Within ωB97M-V/SMD//B3LYP-D4, aqueous Ge–Ge hydrolysis of the germanium model cluster Ge(GeH3)3–GeH3 (3 additional explicit water molecules, pure water, direct pathway without an adduct) (remark: this method missed its lab check; in ωB97M-V/SMD it lies below a neighboring minimum, so is no barrier from that side) is found to have a Gibbs energy ΔG of transition state 2 (transfer of hydrogen) relative to the infinitely separated reactants at 25 °C of 164.8 kJ/mol and a ΔG(TS3, H transfer) vs. separated reactants at 25 °C of 158.5 kJ/mol. The reaction O-H* + SiMe2(nBu)(NMe2) → O-SiMe2(nBu)* + HNMe2 (SiMe2(nBu)(NMe2) = butyl(dimethylamino)dimethylsilane) on a-HfO2 (6.7 OH/nm²) (lateral cell area: 1.19 nm²) was studied in HSE06-D3(BJ)//r2SCAN+rVV10 (remark: r2SCAN+rVV10 missed its lab check on barriers; one patch of a glass that a learned potential made), where its ΔETS (vs. separated reactants) equals -0.37 eV. Substitutional Pt in diamond-cubic germanium (chemical potentials referenced to the elemental phases) was studied in rev-vdW-DF2 with HSE06 band edges (remark: an unsure finite-size correction; not checked against measurements), where its E_form (EF at midgap) equals 0.22 eV and its most stable charge state with the Fermi level at midgap equals 0.00 e. Within PW6B95-D3(BJ)//ωB97X-D3(BJ), the product complex of the gas-phase silylation Nb((CH3)3CN)(N(CH3)2)3 + SiH4 → Nb((CH3)3CN)(N(CH3)2)2(SiH3) + HN(CH3)2 (singlet) (remark: not checked against measurements) is found to have an enthalpy minus the summed enthalpies of the isolated reactants, all at 298 K of 8.4 kJ/mol. gaseous Bi(OMe)⁻ (doublet, anion of: methoxobismuth) was studied in ωB97X-D3(BJ), where its r(Bi-O) equals 2.152 angstrom. Within DD-r2SCAN, an O-site vacancy paired with Li at the Mg position in periclase (magnesium monoxide) (energetically preferred configuration in each charge state) (remark: not checked against measurements) is found to have a (+/0) charge transition level above the VBM of 4.28 eV, a pressure derivative of the (+1/0) level position above the valence-band maximum of -11 meV/GPa and a d[EC − ε(+1/0)]/dP of 76 meV/GPa. Within r2SCAN, ZrO2:La (Pca2₁, 6.25% cation-site substitution, 1.56% of O sites vacant for charge balance) ((001) film, εxx = εyy = +2%, single SQS cell (Zr30La2O63)) (remark: not checked against measurements) is found to have a unit-cell dimension a of 5.423 angstrom, a b-axis lattice parameter of 5.201 angstrom and a c-axis lattice parameter of 5.088 angstrom. Within RPBE on r2SCAN geometries, Mg substituting for Ta in amorphous Ru50Ta50 (avg. over sites) (remark: the same calculation in r2SCAN missed its lab check; a learned potential made the glass; only 2 sites gave a value; sites were chosen for an easy hop of the host's atom) is found to have a Q − Q_self for the vacancy hop, with Ta as the self-diffusing atom (barrier difference less binding) of -0.66 eV. Within r2SCAN+rVV10 on rev-vdW-DF2 geometries, an ordered monolayer of the carboxylic acid C12H24O2 (R-COOH → RCOO* + ½ H2, R = undecyl) on adsorbate-free Ru(0001) surface (remark: not checked against measurements; a small difference, which magnifies errors) is found to have a grafting energy per additional molecule between grafting densities of 3.97 and 4.54 nm⁻² (negative = favourable) of -3.6 eV and a grafting energy per additional molecule between grafting densities of 4.54 and 5.29 nm⁻² (negative = favourable) of -1.1 eV. the gas-phase bond fission of SnH(SiH3) yielding Sn(SiH3) + H was studied in ωB97M-V//ωB97X-D3(BJ) (remark: not checked against measurements), where its ΔE_diss(0 K) equals 2.56 eV. Within r2SCAN, H_i in low-density a-InGaZnO4 (ρ = 5.53 g/cm³) (+1 charge state, OH with O bonded to Ga×2 (1.95/2.17 Å) and Zn (2.20 Å), d(H···O) = 2.13 Å to the next O) (remark: a learned potential made the glass; this method's wavenumbers just missed their lab check) is found to have a ν_O-H (harmonic) of 3565 cm⁻¹, an O–H distance of 0.976 angstrom and a net charge on H by Bader partitioning of 0.59 e. the gas-phase bond fission of CoBr3 yielding CoBr2 + Br was studied in B2GP-PLYP-D3(BJ)//ωB97X-D3(BJ) (remark: not checked against measurements), where its ΔE_diss(0 K) equals 1.30 eV.